DFT results

crystal; theory; remark; log10 of the desorption rate constant in s⁻¹ (200 °C); log10 of the desorption rate constant in s⁻¹ (300 °C); log10 of the desorption rate constant in s⁻¹ (400 °C)
Si2H6(ads) on TiSi(210) (Si-term., b < c < a); detailed balance with unit sticking on optB88-vdW//rev-vdW-DF2; "the same calculation in rev-vdW-DF2 missed its lab check on binding energies; an adsorbate has partly split"; -0.3; 2.8; 5.0